Simulation summary

Q: What does HSE06 hybrid DFT give for P_Si-B_C in 3C-silicon carbide (space group F-43m) (most stable geometry for each charge state) (remark: not checked against measurements)?
A: The lowest principal value of the elastic dipole (positive if it expands the crystal) (charge 0) is 3.3 eV, the middle principal value of the elastic dipole (positive if it expands the crystal) (charge 0) is 3.3 eV and the highest principal value of the elastic dipole (positive if it expands the crystal) (charge 0) is 3.6 eV.

Task: estimate the r2SCAN meta-GGA result for F_i-Si_Hf in monoclinic hafnium oxide (space group P21/c) (most stable geometry for each charge state) (remark: not checked against measurements).
Answer: lowest principal value of the elastic dipole (positive if it expands the crystal) (charge -1, Fermi level at the valence band top) 14.2 eV, middle principal value of the elastic dipole (positive if it expands the crystal) (charge -1, Fermi level at the valence band top) 21.0 eV and highest principal value of the elastic dipole (positive if it expands the crystal) (charge -1, Fermi level at the valence band top) 21.9 eV

Q: What does DD-r2SCAN give for the Os_Si defect in beta-silicon nitride (most stable geometry for each charge state) (remark: not checked against measurements)?
A: The lowest principal value of the elastic dipole (positive if it expands the crystal) (charge 0) is 3.9 eV, the middle principal value of the elastic dipole (positive if it expands the crystal) (charge 0) is 14.8 eV and the highest principal value of the elastic dipole (positive if it expands the crystal) (charge 0) is 16.2 eV.

Task: estimate the HSE06 hybrid DFT result for C_i-N_Si in silicon (most stable geometry for each charge state).
Answer: lowest principal value of the elastic dipole (positive if it expands the crystal) (charge +1, Fermi level at the valence band top) -23.2 eV, middle principal value of the elastic dipole (positive if it expands the crystal) (charge +1, Fermi level at the valence band top) -10.5 eV and highest principal value of the elastic dipole (positive if it expands the crystal) (charge +1, Fermi level at the valence band top) -0.5 eV

Q: What does r2SCAN meta-GGA give for Vac_Ga-Si_Ga in gallium nitride (lowest-energy state along the hop path) (remark: a rival form or path lies close; not checked against measurements)?
A: The lowest principal value of the elastic dipole (positive if it expands the crystal) (charge -2, Fermi level at the valence band top) is -5.6 eV, the middle principal value of the elastic dipole (positive if it expands the crystal) (charge -2, Fermi level at the valence band top) is -5.3 eV and the highest principal value of the elastic dipole (positive if it expands the crystal) (charge -2, Fermi level at the valence band top) is 0.8 eV.

Task: estimate the r2SCAN meta-GGA result for Fe on Al's site next to a vacancy of Al in wurtzite AlN (space group P63mc) (in the lowest form on its migration path) (remark: a rival form or path lies close; the supercell may bias an open shell's anisotropy; not checked against measurements).
Answer: lowest principal value of the elastic dipole (positive if it expands the crystal) (charge -3, Fermi level at the valence band top) -10.7 eV, middle principal value of the elastic dipole (positive if it expands the crystal) (charge -3, Fermi level at the valence band top) 25.5 eV and highest principal value of the elastic dipole (positive if it expands the crystal) (charge -3, Fermi level at the valence band top) 25.6 eV

Task: estimate the DD-r2SCAN result for O on N's site next to a vacancy of Si in Si2N2O (space group Cmc21) (in its lowest form at each charge) (remark: not checked against measurements).
Answer: lowest principal value of the elastic dipole (positive if it expands the crystal) (charge +1, Fermi level at the valence band top) -19.0 eV, middle principal value of the elastic dipole (positive if it expands the crystal) (charge +1, Fermi level at the valence band top) -14.8 eV and highest principal value of the elastic dipole (positive if it expands the crystal) (charge +1, Fermi level at the valence band top) 2.7 eV

Q: What does r2SCAN meta-GGA give for B on Si's site in alpha-quartz SiO2 (space group P3221) (in its lowest form at each charge) (remark: the supercell may bias an open shell's anisotropy; not checked against measurements)?
A: The lowest principal value of the elastic dipole (positive if it expands the crystal) (charge 0) is -3.3 eV, the middle principal value of the elastic dipole (positive if it expands the crystal) (charge 0) is -2.7 eV and the highest principal value of the elastic dipole (positive if it expands the crystal) (charge 0) is 2.0 eV.